Computed values

Within DFT-PBEsol, Ir2ThSi2 in I4/mmm, No. 139 is found to have a formation energy of -1.09 eV per atom.

Tl4RbF5 in I-4, No. 82 was studied in PBE0, where its formation energy equals -1.90 eV per atom.